Computed values

Calculations on the reaction N2O* → NO* + N* on Mo(110) precovered with 1.1 PhMe per nm² (1.75 nm² cell) with optB88-vdW//rev-vdW-DF2 (remark: the same calculation in rev-vdW-DF2 missed its lab check on clean surfaces' barriers; the top lies below the separated reactants or products) yield an Ea,rev (from separately adsorbed products) of 2.65 eV and a transition-state energy referenced to the vapour-phase reactant of -2.45 eV. Calculations on the reaction SiH* → H* + Si* on Si-terminated Mo3Si(110) precovered with 8.9 C per nm² (supercell area of 1.35 nm²) with optB88-vdW//rev-vdW-DF2 (remark: the same calculation in rev-vdW-DF2 missed its lab check on clean surfaces' barriers; the surface itself rearranges; the layer rearranges into a higher form than its reference, and a lower one may exist; an adsorbed atom has sunk below the surface; an adsorbed state may be short-lived; the barrier may be far too high, as the path may not begin at the reactant's lowest pose; may include a further rebuilding of the surface) yield an Ea,rev (from separately adsorbed products) of 1.26 eV.